Simulation summary

crystal, space group, case, theory, electron affinity (EA) [eV], experiment
HfO₄Zr(0 1 0) surface, #7, 15.1 Å film, r2SCAN meta-GGA, 3.36, -
β-N₄Si₃(0001) surface, #176, 4.4 Å film, PBE0@PBE, 3.72, N4Si3 (amorphous): electron affinity 2.1 eV